Task: estimate the HSE06+D3(BJ) result for Sn$_\text{Se}$ (site 4 of 4) in NbSe$_{2}$ (space group P$\bar{6}$m2) (1 in 24).
Answer: ΔE$_{sub}$ 1.26 eV

Q: What does r2SCAN meta-GGA give for Zr substituting for Sn in Ba2SnBiO6 (space group Fm-3m) (1 in 4)?
A: The ΔE$_{sub}$ is -5.15 eV.

Q: What does DFT (PBEsol) give for Sr$_\text{Y}$ in Cl$_{6}$In$_{2}$KY (space group R3) (1 in 4)?
A: The ΔE$_{sub}$ is 1.41 eV.

Task: estimate the HSE06 hybrid DFT result for Ge$_\text{In}$ in AlInLa (space group P31m) (1 in 9).
Answer: ΔE$_{sub}$ 0.17 eV